Formula & Case & Theory & Remark & Net Mo growth per cycle (300 °C) [atoms/nm²] \\
\hline
thermal ALD of Mo on Mo(110) from MoH2(EtCp)2, then O2, then H2 & doses: 10 Pa for 2 s then 100 Pa for 10 s then 100 Pa for 10 s, with 5 s purges & a mean-field microkinetic model on rev-vdW-DF2 (worse than guessing on published processes) & this model missed its lab check; the precursor already loosens a ligand as it lands; the model has no sink for the precursor's carbon, so any that stays limits growth; saturation is unsure, as dense layers rebuild the surface; self-limited growth, with solid MoO2 favoured & 1.7 \\